Calculated properties

Task: estimate the harmonic transition-state theory on r2SCAN+rVV10//rev-vdW-DF2 result for the dehydrogenation of CH<sub>3</sub>OH* to CH<sub>3</sub>O* by adsorbed N,N'-dimethylacetamidinate to form the adsorbed amidine on Ru(0001) (HMe-amd: N,N'-dimethylacetamidine, Me-amd: N,N'-dimethylacetamidinate) (remark: the same calculation in rev-vdW-DF2 missed its lab check on barriers).
Answer: log10 of the forward rate constant in s⁻¹ (200 °C, per site at unit coverages) 11.1, log10 of the forward rate constant in s⁻¹ (300 °C, per site at unit coverages) 11.0, log10 of the forward rate constant in s⁻¹ (400 °C, per site at unit coverages) 11.0 and log10 of the backward rate constant in s⁻¹ (300 °C, per site at unit coverages) 10.0